Calculations on the reaction Rh(Me-amd)(CO)2* → Rh(CO)2* + Me-amd* on Rh(111) precovered with 7.6 CO per nm² (1.57 nm² cell, Me-amd: N,N'-dimethylacetamidinate) with harmonic transition-state theory on rev-vdW-DF2 (remark: this method missed its lab check on clean surfaces' barriers; any barrier to entering the layer is left out; may be too fast, as any rise to the separated fragments isn't counted) yield a log10 of the reaction probability per collision from the gas (300 °C, if the layer doesn't block it) of 0.0.
With harmonic transition-state theory on optB88-vdW//rev-vdW-DF2, we obtain for the loss of one H atom from adsorbed N2H4 to the Ru(0001) surface, leaving NH2NH* and H*, at a C2H5 precoverage of 5.9 per nm² (1.02 nm² of surface per periodic cell) (remark: the same calculation in rev-vdW-DF2 missed its lab check on clean surfaces' barriers; any barrier to entering the layer is left out) a log10 of the reaction probability per collision from the gas (300 °C, if the layer doesn't block it) of -4.2.
With harmonic transition-state theory on rev-vdW-DF2, we obtain for CH3CH2I* → CH2CH2I* + H* over Mo(110) carrying 1.1 PhMe/nm² (1.75 nm² of surface per periodic cell) (remark: this method missed its lab check on clean surfaces' barriers; the path may rise further; any barrier to entering the layer is left out; only an estimate, as no saddle converged; further bonds break past the saddle) a log10 of the reaction probability per collision from the gas (300 °C, if the layer doesn't block it) of 0.0.
Calculations on bond cleavage in CH3CH(CH3)OH* yielding CH3C(CH3)OH* and H* on the (111) facet of Ir after preadsorption of 1.9 C5H4Et per nm² (1.61 nm² of surface per periodic cell) with harmonic transition-state theory on optB88-vdW//rev-vdW-DF2 (remark: the same calculation in rev-vdW-DF2 missed its lab check on clean surfaces' barriers; any barrier to entering the layer is left out; may be too fast, as any rise to the separated fragments isn't counted) yield a log10 of the reaction probability per collision from the gas (300 °C, if the layer doesn't block it) of -3.3.